Calculated properties

We ran r2SCAN+rVV10 on Au substituting for Ti (site 2 of 2) in D024 TiPd3 (P63/mmc) (1 in 12) and found that its D(E) averaged from about 0.4 eV below to about 0.4 eV above EF is 0.340 states/eV per atom.